First-principles data

[optB86b-vdW on r²SCAN geometries] Al3Ru2 in I4/mmm, vacancy-assisted Ag migration, Al-site substitutional–vacancy pair, vacancy also on the Al site (remark: the same calculation in r2SCAN missed its lab check; an upper bound): Q at fixed vacancy concentration = 0.79 eV